DFT results

rhombohedral BN, 2D sheet, 4 monolayers / rev-vdW-DF2 (remark: doubtful) / valence band maximum below the vacuum level 6.0 eV